Simulation summary

| formula | symmetry | method | unscreened plasma frequency [eV] | rms Fermi velocity ⟨v_F²⟩^(1/2) [×10⁵ m/s] | bulk resistivity × electron mean free path [×10⁻¹⁶ Ω m²] | smallest principal plasma frequency [eV] | maximum plasma frequency [eV] | ρ_0λ along the best axis [×10⁻¹⁶ Ω m²] |
|---|---|---|---|---|---|---|---|---|
| Co2PdZn8 | Immm | DFT-r2SCAN | 3.24 | 3.97 | 20.6 | 2.76 | 3.49 | 18.5 |
| Ga3Pt4TiSr2 | P-4m2 | DFT-r2SCAN | 2.12 | 3.04 | 37.5 | 1.30 | 2.43 | 28.7 |